First-principles data

Crystal & Space group & System & Theory & Result \\
\hline
YCuMg5 & P4/mmm & - & r2SCAN & density of states within about 0.2 eV of the Fermi energy 0.568 states/eV per atom \\
tetragonal scandium telluride Sc$_2$Te & #139 & under biaxial strain of +3% in the (001) plane, other dimensions fixed & LDA & density of states within about 0.2 eV of the Fermi energy 1.014 states/eV per atom; strain energy 21.30 meV/atom; direction-averaged in-plane stress σ$_{ip}$ (positive for tension) 4.811 GPa \\
tetragonal W-Rh-Al compound WRh$_5$Al$_4$ & #123 & - & PBEsol & density of states within about 0.2 eV of the Fermi energy 0.295 states/eV per atom; modulus of rigidity (Hill average) 127.5 GPa; Young's modulus E in the Hill approximation 323.8 GPa; single-crystal elastic constant C11 415.0 GPa; single-crystal elastic constant C12 125.9 GPa; single-crystal elastic constant C13 170.0 GPa \\
Sr2IrZn & Amm2 & - & SCAN & density of states within about 0.2 eV of the Fermi energy 0.445 states/eV per atom; mean Fermi speed 4.561 10⁵ m/s \\
orthorhombic calcium platinum germanide CaPtGe & #44 & - & optPBE-vdW & density of states within about 0.2 eV of the Fermi energy 0.369 states/eV per atom \\
hexagonal Ir-Ru compound IrRu$_3$ & #194 & - & PBEsol & density of states within about 0.2 eV of the Fermi energy 0.850 states/eV per atom \\
cubic Rh-Cu compound RhCu$_7$ & #225 & - & PBEsol & density of states within about 0.2 eV of the Fermi energy 0.474 states/eV per atom; modulus of rigidity (Hill average) 58.84 GPa; Young's modulus E in the Hill approximation 159.4 GPa; single-crystal elastic constant C11 221.9 GPa; single-crystal elastic constant C12 162.2 GPa; single-crystal elastic constant C44 92.49 GPa \\
tetragonal Ta-Au compound TaAu & #123 & - & HISS & density of states within about 0.2 eV of the Fermi energy 0.471 states/eV per atom; mean Fermi speed 8.151 10⁵ m/s \\
tetragonal V-Pd-Au compound VPd$_2$Au & #123 & - & rev-vdW-DF2 & density of states within about 0.2 eV of the Fermi energy 0.876 states/eV per atom; mean Fermi speed 4.120 10⁵ m/s \\
tetragonal Ca-Cd-Zn compound CaCd$_3$Zn & #107 & - & HSE06 & density of states within about 0.2 eV of the Fermi energy 0.413 states/eV per atom \\
orthorhombic InGaNAs & #31 & under biaxial strain of -3% in the (001) plane & r2SCAN & density of states within about 0.2 eV of the Fermi energy 0.021 states/eV per atom; strain energy 14.79 meV/atom; direction-averaged in-plane stress σ$_{ip}$ (positive for tension) -4.346 GPa \\
cubic Y-Pd-Cd compound YPdCd$_4$ & #216 & - & PBEsol & density of states within about 0.2 eV of the Fermi energy 0.662 states/eV per atom; ħω_p (directional average) 3.511 eV; ⟨ρλ⟩ (orientational average) 16.07 10⁻¹⁶ Ω m² \\
monoclinic Sr-Ag-In compound SrAgIn & #12 & - & vdW-DF-cx & density of states within about 0.2 eV of the Fermi energy 0.580 states/eV per atom \\
cubic Ta-Ti-Fe compound TaTiFe$_4$ & #216 & - & PBEsol & density of states within about 0.2 eV of the Fermi energy 1.488 states/eV per atom; spin polarization around the Fermi energy -12.44 %; modulus of rigidity (Hill average) 96.91 GPa; Young's modulus E in the Hill approximation 235.3 GPa; single-crystal elastic constant C11 241.3 GPa; single-crystal elastic constant C12 85.26 GPa \\
Mg7In & Fm-3m & - & r2SCAN & density of states within about 0.2 eV of the Fermi energy 0.396 states/eV per atom \\
cubic niobium antimonide Nb$_3$Sb & #223 & - & optB88-vdW & density of states within about 0.2 eV of the Fermi energy 0.651 states/eV per atom \\